formula	symmetry	method	spectral position of the reflectivity minimum [nm]	R at the reflectance dip [%]
ScHf	Pmmn	r²SCAN	670	48
Ta3Ru2Rh	P4/mmm	r²SCAN	610	53
BaAuIn	P-6m2	r²SCAN	410	15
UCoAl4	P-62m	r²SCAN	430	52
Th2RhB10	Pbam	r²SCAN	540	34
CaAg4In	F-43m	r²SCAN	400	50
Sr4CuGa3	Pmm2	r²SCAN	500	42
Pt2Si3	Pnma	r²SCAN	440	42
AgCuGe2Te4	Fmm2	r²SCAN+rVV10	530	33
Er3Cu4Si4	Immm	r²SCAN	530	45
Hf3AuC	Pm-3m	r²SCAN	610	40
TiNbIn	C2/m	r²SCAN	400	50
Mg2RuB6	Pbam	r²SCAN	610	36
Y3MgAg4	P4/mmm	r²SCAN	540	39
LaZnGa	P63/mmc	r²SCAN	510	46
La2Sc4Sn3O2	I4/mmm	r²SCAN	460	37